Computed values

When KNdO2 (space group R-3m) is calculated with SevenNet-l3i5 (machine-learned potential), the formation energy is -2.62 eV/atom.
When C3SiZr8 (space group R-3m) (at 8 GPa) is calculated with AM05, the density of states within about 0.4 eV of the Fermi level is 0.562 states/eV per atom.
When SrW2O6 (space group C2/m) is calculated with DFT (PBEsol), the volume is 13.9 Å³/atom.
When Hg2Zn5S5Se2 (space group R3m) (+0.8% biaxial strain in the (0001) plane) is calculated with Stillinger-Weber (force field), the energy relative to the unstrained cell is 1.127 meV/atom and the mean in-plane stress, positive in tension is 1.023 GPa.
We ran PBEsol+DMFT on MnPdO4 (space group P21/c) and found that its largest lasting moment of a d shell in the paramagnet is 2.908 μB and its largest instantaneous moment of a d shell is 3.115 μB.
When Ti2RuNi2Si5 (titanium ruthenium nickel silicide) (space group P4mm) is calculated with DFT (PBEsol), the computed band gap is 0.00 eV.
We ran HSE06 hybrid DFT on Sr2LaTaO6 (strontium lanthanum tantalum oxide) (space group C2/m) (-2% biaxial strain in the (001) plane) and found that its longest distance from La to its first shell of neighbours is 2.392 Å and its strain normal to the (001) plane is 1.998 %.
We ran r2SCAN meta-GGA on intermetallic LiMnAu4Zn2 (space group P4/mmm) (on the lattice of MnFeAu4Zn2) and found that its density of states within about 0.2 eV of the Fermi level is 0.292 states/eV per atom, its spin polarisation near the Fermi level is -15.34 % and its largest spin moment on one atom is 4.179 μB.
We ran DFT (PBEsol) on TiCr2TaC2 (space group P63/mmc) and found that its density of states within about 0.4 eV of the Fermi level is 0.813 states/eV per atom.
When intermetallic FeRh2Ag (space group P4/mmm) is calculated with SevenNet-0 (machine-learned potential) (remark: not the ground state; doubtful: it relaxed to a cell whose proportions differ from the given one's by over 8%), the lowest optical phonon at the zone centre (negative if imaginary) is 93.03 cm⁻¹.
When NbSnPtS6 (niobium tin platinum sulfide) (space group R3) is calculated with optB88-vdW, the volume is 21.8 Å³/atom.
We ran HSE06 hybrid DFT on CdHgZn3S5 (cadmium mercury zinc sulfide) (space group R3m) and found that its computed smallest direct gap is 1.783 eV.